Simulation summary

Q: What does LDA on r²SCAN+rVV10 geometries give for a ferroelectric o-phase (Pca21) HfO2 (111) layer between two grounded Ru (0001) contacts (6 cation planes thick, hcp Ru strained to fit the film, abrupt single-domain model, polarization counted from cubic fluorite, with 1 O removed for each outermost cation at its top interface, polarized away from the top interface) (remark: not checked against measurements; includes any change in the interface's reconstruction)?
A: The uncorrected reaction energy for oxygen loss from the stoichiometric interface, referred to O2 at 0 K is 4.35 eV per O removed.